Computed values

1. RuBi4 in P4/nbm: r2SCAN+rVV10 permittivity at 633 nm (ε1) 6.7, permittivity at 633 nm (ε2) 28